- ordered PtGe0.5Si0.5 (space group Pmc2_1), uniaxially strained by -1.6% along [100]: WC near-Fermi-level density of states (DOS, window half-width ≈ 0.2 eV) 0.237 states/eV per atom
- Nb3TaCN3 (space group Pmm2): GGA-PBEsol near-Fermi-level density of states (DOS, window half-width ≈ 0.2 eV) 0.472 states/eV per atom
- TaNbZr2Si4 (space group Pmmm), P = 2.5 GPa: LAK near-Fermi-level density of states (DOS, window half-width ≈ 0.2 eV) 0.402 states/eV per atom
- TaMoN2 (space group P-6m2), P = 4 GPa: r²SCAN+rVV10 near-Fermi-level density of states (DOS, window half-width ≈ 0.2 eV) 0.383 states/eV per atom